Calculated properties

| Crystal | Symmetry | Method | Calculated height of the onset of absorption above the band gap [eV] | Birefringence at 589 nm | Refractive index at 589 nm |
|---|---|---|---|---|---|
| LiMg11HgAu5Al6O24 | P2/m | an independent-particle absorption spectrum (r²SCAN, shifted to HSE06's gap) | 0.57 | 0.505 | 2.44 |